## a-In–Ga–Zn–O with cation ratio In:Ga:Zn = 3:2:1, In atom (bonded to 6 O; 3.52 Å from the defect) at interstitial H (charge -1; as a hydroxyl; nearest metals Ga at 2.4 Å, Zn at 2.6 Å, In at 2.7 Å, Ga at 2.8 Å and In at 2.9 Å)
r²SCAN results
remark: such values missed their lab check, which had only other elements; a learned potential made the glass; it may ionize in a larger cell; metals trap two of the electrons, and in HSE06 such forms are almost never as stable as charge +1; the sign means little, as η is near 1
nuclear quadrupole interaction constant C_Q(¹¹⁵In): -274 MHz
EFG asymmetry parameter η: 0.99

## bare a-InGaZnO4 surface, surface In atom (bonded to 4 O, and to O of the adsorbate; 1.1 Å below the adsorbate-free surface's top heavy atom) beside reacted acetic acid (split into C2H3O2 (on In and Zn) and H (on O)), coverage 0.86 per nm²
HSE06 ΔSCF on r²SCAN+rVV10 geometries results
remark: its lab check passed, but had no case like this; one small patch, and a learned potential made the glass; other products may be lower
XPS chemical shift of In 3d5/2 from the substrate component: 0.46 eV

## a-In–Ga–Zn–O with cation ratio In:Ga:Zn = 1:2:1, In atom (neighbours O at 2.13, 2.13, 2.14, 2.16, 2.22 and 2.44 Å; nearest metal Zn at 3.02 Å; 3.61 Å from the defect) at an O vacancy (charge +1; the missing O was bonded to 3 Ga; nearest metals Ga at 1.8 Å, Ga at 1.9 Å, Ga at 2.1 Å, Zn at 2.7 Å and Ga at 3.6 Å)
LAK on r²SCAN geometries results
remark: not checked against measurements; a learned potential made the glass; the isotropic part lacks core polarization; this form is never the stable one in HSE06
¹¹⁵In isotropic hyperfine coupling constant: 41.0 MHz
weakest principal hyperfine coupling to the indium-115 nucleus: 38.2 MHz
A_mid(¹¹⁵In) (hyperfine principal value of intermediate magnitude): 38.8 MHz
largest-magnitude principal value of the ¹¹⁵In hyperfine tensor: 46.0 MHz

## perovskite SrTiO3 with 1 Mg for Sr in 8 formula units, stress-free, space group Amm2, pseudocubic axes a ≤ b ≤ c, single domain at 0 K and fixed strain
DFT-LDA results
remark: the same calculation in r2SCAN+rVV10 missed its lab check; the cell is polar, so this may be a frozen ferroelectric's response; omits the quantum motion that keeps real SrTiO3 non-polar
smallest eigenvalue of the static dielectric tensor: 42.2
principal static dielectric constant ε2 (ε1 ≤ ε2 ≤ ε3): 66.9
largest principal component of the total (electronic + ionic) static dielectric tensor: 134

## AlI_ads + H_ads → Al_ads + HI_ads on the (111) surface of copper
harmonic transition-state theory on optB88-vdW//rev-vdW-DF2 results
remark: the same calculation in rev-vdW-DF2 missed its lab check on barriers; no saddle, and the path may rise further
log10 of the forward rate coefficient in s⁻¹ per surface site at 200 °C, for unit coverages of the reactants: -4.5
log10 of the forward rate coefficient in s⁻¹ per surface site at 300 °C, for unit coverages of the reactants: -1.0
log10 of the forward rate coefficient in s⁻¹ per surface site at 400 °C, for unit coverages of the reactants: 1.4

## the gas-phase reaction cyclo[C(CH2CH3)CH2CH2CH2CH] → cyclo[C(CH2CH3)CHCH2CHCH] + H2
PBE0-D3(BJ) results
abs(ν_imag) at the TS: 1326 cm^-1
shortest C-H distance in the transition state (breaking bond): 1.575 Å
longest C-H distance in the transition state (breaking bond): 1.581 Å
r‡(H–H), forming bond: 0.958 Å

## clean Mo(110) surface versus an a-InGaZnO4 surface with 6.9 OH groups per nm², initial uptake of MoO2Cl2 with no inhibitor, precursor at 10 Pa
transition-state theory on r²SCAN+rVV10 (no better than guessing on published processes) results
remark: this method missed its lab check on sticking probabilities; first steps on ideal surfaces, not a film's selectivity; one patch of a glass that a learned potential made; the limits are for a further step that takes 1 s or no time; the slab has a lower form; this approach missed its lab check on selectivity; uptake on InGaZnO4 may be too high; uptake on Mo(110) may be too high
lower bound on the orders of magnitude by which uptake is faster on Mo(110) than on InGaZnO4 at 400 °C: 0.0
lower bound on the orders of magnitude by which uptake is faster on Mo(110) than on InGaZnO4 at 550 °C: 0.0
maximum log10 ratio of uptake rates, Mo(110) over InGaZnO4, at 400 °C (upper bound): 1.7
maximum log10 ratio of uptake rates, Mo(110) over InGaZnO4, at 550 °C (upper bound): 4.4

## C49 zirconium disilicide, r2SCAN structure, axes c < a < b
LAK + Boltzmann transport with a constant relaxation time results
remark: the same calculation in r2SCAN missed its lab check on Hall coefficients for a constant mean free path; a component's sign depends on the scattering that is assumed; so anisotropic that a polycrystal's value can lie far from the mean
ordinary RH (B ∥ a, B → 0, 295 K): -15.4 ×10⁻¹⁰ m³/C
weak-field ordinary Hall coefficient at 295 K with the magnetic field along the b axis: -0.926 ×10⁻¹⁰ m³/C
low-field ordinary Hall coeff. (295 K, B ∥ c, n-type negative): -20.0 ×10⁻¹⁰ m³/C
ordinary ⟨RH⟩ (295 K, B → 0, orientation average): -12.1 ×10⁻¹⁰ m³/C

## a-In–Ga–Zn–O with cation ratio In:Ga:Zn = 3:1:1, O atom (of a hydroxyl; neighbours Ga at 1.94 Å (which has 4 O), Zn at 2.06 Å (4 O); H at 0.972 Å; 0.97 Å from the defect) at interstitial H (charge +1; as a hydroxyl; nearest metals Ga at 2.4 Å, Zn at 2.7 Å, Zn at 2.8 Å, Zn at 2.9 Å and Ga at 3.0 Å)
LAK on r²SCAN geometries results
remark: such values missed their lab check; a learned potential made the glass; the sign means little, as η is near 1
oxygen-17 quadrupolar coupling C_Q: -6.36 MHz
EFG asymmetry parameter η: 0.79

## gas-phase reaction Zn(acac)2(NMe3) → Zn(acac)2 + NMe3, acac: acetylacetonato
ωB97M-V//PBE0-D3(BJ) results
remark: not checked against measurements
bond dissociation enthalpy at 298 K: 52.8 kJ mol⁻¹
ΔrG (298 K, 1 bar): 9 kJ mol⁻¹
ΔrG (500 K, 1 bar): -22 kJ mol⁻¹
ΔrG (700 K, 1 bar): -53 kJ mol⁻¹

## amorphous SiO2 with 4.1 OH groups/nm², N atom (in C12H31MoN4; bonded to C and Mo; accepting an H bond from O; one of 2 alike) of reacted Mo(NtBu)2(NMe2)2 (turned into C12H31MoN4 (with H from the slab, on O)), coverage 0.34 per nm²
r²SCAN+rVV10 results
remark: one small patch, and a learned potential made the glass; the surface is metastable, as it has a lower form; other products may be lower
bond distance R(N–C): 1.46 Å
bond distance R(N–Mo): 1.78 Å
accepted H-bond length (H···acceptor, O donor): 1.88 Å
height along the surface normal, measured from the adsorbate-free slab's topmost heavy atom: 1.7 Å

## wurtzite Al0.83Sc0.17N alloyed with La at 12.5% of the cation sites, stress-free, one quasi-random Al34Sc8La6N48 cell
r²SCAN+rVV10 results
average Bader charge of Al: 2.48 e
average Bader charge of La: 1.80 e
average Bader charge of Sc: 1.88 e
average Bader charge of N: -2.30 e